First-principles data

## rhombohedral ZrTi<sub>2</sub>C<sub>2</sub> (space group R-3m, rhombohedral), Fe at infinite dilution
DFT-LDA results
solution energy of Fe on the C site: 0.16 eV
C-site substitutional solution enthalpy of Fe at solute saturation: 1.02 eV
ΔV per Fe-for-C substitution: 4.1 Å^3